## BSCl [P321, No. 150]
hybrid DFT (HSE06) results
theoretical band-gap energy: 3.7 eV

## LuAlO3 [Pnma], interstitial H
SCAN results
ΔM_tot of the cell on adding one H atom: 1 Bohr magnetons

## osmium disilicide (OsSi₂) [C2/m, No. 12], (001)-oriented surface
DFT (r2SCAN) results
WF: 5.0 eV

## InGa2S3 [C2/c]
r²SCAN+rVV10 results
elastic shear modulus: 20 GPa
tensile modulus: 51 GPa